Simulation summary

Q: What does r2SCAN ΔSCF on r2SCAN+rVV10 geometries give for a surface In atom (bonded to 5 O, and to O of the adsorbate; 0.9 Å below the adsorbate-free surface's top heavy atom) beside intact adsorbed MeOH on clean In2O3(111) (bixbyite, space group Ia-3) (adsorption density 0.56 nm⁻²) (remark: its calibration, in a metal, may not carry over)?
A: The binding energy Eb of the indium 3d5/2 level with respect to the vacuum level of the surface without adsorbates (calibrated to one measured line) is 449.27 eV.

Q: What does HSE06 ΔSCF on r2SCAN+rVV10 geometries give for an In atom (in C4H12InN2; bonded to 2 N, and to 2 O of the surface) of the adsorbed product of the step O-H* + In(NMe2)3 → O-In(NMe2)2* + HNMe2 on hydroxylated wurtzite ZnO(0001), with 5.6 bridging OH per nm² (coverage 0.92 per nm²) (remark: its lab check passed, but had no case like this; the slab has an unscreened polarization field; the slab's own field lowers the top's lines by roughly 0.2 eV against the substrate's; its calibration, in a metal, may not carry over; the product may have lower forms)?
A: The binding energy Eb of the indium 3d5/2 level with respect to the vacuum level of the surface without adsorbates (calibrated to one measured line) is 446.96 eV.

Q: What does r2SCAN ΔSCF on r2SCAN+rVV10 geometries give for an In atom (in CH3In; bonded to C, and to 2 Si of the surface) of reacted InMe3 (split into CH3In (on Si) and 2 × CH3 (on Si)) on bare Si(111), with adatoms and rest atoms (2×2) (coverage 0.65 per nm²) (remark: its lab check passed, but had no case like this; the real surface's full reconstruction is left out; its calibration, in a metal, may not carry over; other products may be lower)?
A: The binding energy Eb of the indium 3d5/2 level with respect to the vacuum level of the surface without adsorbates (calibrated to one measured line) is 448.63 eV.

Task: estimate the HSE06 ΔSCF on r2SCAN+rVV10 geometries result for a surface In atom (bonded to 3 As, and to F of the adsorbate; 0.5 Å below the adsorbate-free surface's top heavy atom) beside reacted SF6 (split into F3S (with no bond to the surface), F (on In), F (on As) and F (on Ga)) on clean In0.5Ga0.5As(110) slab (adsorption density 0.69 nm⁻²) (remark: its lab check passed, but had no case like this; the alloy is an ordered stand-in; its calibration, in a metal, may not carry over; other products may be lower).
Answer: binding energy Eb of the indium 3d5/2 level with respect to the vacuum level of the surface without adsorbates (calibrated to one measured line) 449.34 eV

Q: What does PBEsol ΔSCF on r2SCAN+rVV10 geometries give for an In atom (in CH3In; bonded to C, and to 2 Ti of the surface) of the adsorbed product of the step InMe2* → InMe* + Me* (earlier: InMe3 dissociates at its bond to Me) on clean TiN(100) slab (adsorption density 0.86 nm⁻²) (remark: its lab check passed, but had no case like this; the program warned about the relaxation's electronic state; its calibration, in a metal, may not carry over; the product may have lower forms)?
A: The In 3d5/2 core-level binding energy relative to EF (calibrated against one experimental peak) is 444.47 eV.

Task: estimate the HSE06 ΔSCF on r2SCAN+rVV10 geometries result for an In atom (in ClHInO; bonded to O and Cl, and to 3 O of the surface) of the adsorbed product of the step O-InCl2* + H2O → O-InCl(OH)* + HCl (earlier: InCl3 monomer binds at O-H and loses Cl as HCl) on OH-terminated amorphous InGaZnO4 (6.9 OH nm⁻²) (adsorption density 0.86 nm⁻²) (remark: its lab check passed, but had no case like this; one small patch, and a learned potential made the glass; the surface is metastable, as it has a lower form; its calibration, in a metal, may not carry over; the product may have lower forms).
Answer: binding energy Eb of the indium 3d5/2 level with respect to the vacuum level of the surface without adsorbates (calibrated to one measured line) 449.99 eV

Task: estimate the PBEsol ΔSCF on r2SCAN+rVV10 geometries result for an In atom (in CH3In; bonded to C, and to 4 Cu of the surface) of reacted InMe3 (split into CH3In (on Cu) and 2 × CH3 (on Cu)) on Cu(100) (clean surface) (adsorption density 0.99 nm⁻²) (remark: its lab check passed, but had no case like this; its calibration, in a metal, may not carry over; other products may be lower).
Answer: In 3d5/2 core-level binding energy relative to EF (calibrated against one experimental peak) 444.15 eV